DFT results

DFT-PBEsol gives the band of the Si-O stretch of O bonded to Mo and Si (mixed with the Mo-O stretch of O bonded to Mo and Si; one mode per cell) at the reacting site after the step O-MoCl4* + BEt3 → O-MoEtCl3* + BEt2Cl (earlier: MoCl5 binds at O-H and loses Cl as HCl) on hydroxylated α-cristobalite SiO2(101) (single silanols, 4.9 OH/nm²) (cell covering 1.6 square nanometres) (remark: the product may have lower forms) an average interatomic distance in the bonds that stretch of 1.659 angstrom.